Computed values

Crystal & Space group & System & Method & Remark & Surface energy [J/m2] \\
\hline
intermetallic Sr3Au2Ga4(010) slab & C2/m & t_film = 6.7 Å & PBEsol & - & 0.92 \\
intermetallic Ir2Co2NiAl5(110) slab & P2/m & t_film = 5.3 Å & HSE06 & doubtful: it includes the strain energy of another functional's geometry & 2.83 \\